Simulation summary

According to r2SCAN, Y3Pt9GaB2 in P-3m1 has an Im ε_inter at ħω = 3 eV of 13 and an Im ε_inter at ħω = 5 eV of 7.8.

According to r2SCAN, Hf2Ni6Pt in C2/m has an Im ε_inter at ħω = 0.5 eV of 89, an Im ε_inter at ħω = 0.75 eV of 57, an Im ε_inter at ħω = 1 eV of 40, an Im ε_inter at ħω = 1.25 eV of 36, an Im ε_inter at ħω = 1.5 eV of 32 and an Im ε_inter at ħω = 2 eV of 23.

At the r2SCAN level, Mg3ZnBi in P2_1/m shows an Im ε_inter at ħω = 0.5 eV of 57, an Im ε_inter at ħω = 0.75 eV of 42, an Im ε_inter at ħω = 1 eV of 29, an Im ε_inter at ħω = 1.25 eV of 28, an Im ε_inter at ħω = 1.5 eV of 30 and an Im ε_inter at ħω = 2 eV of 29.

According to r2SCAN, Pt2RhGa in Fmmm has an Im ε_inter at ħω = 0.5 eV of 112, an Im ε_inter at ħω = 0.75 eV of 73, an Im ε_inter at ħω = 1 eV of 51, an Im ε_inter at ħω = 1.25 eV of 38, an Im ε_inter at ħω = 1.5 eV of 30 and an Im ε_inter at ħω = 2 eV of 33.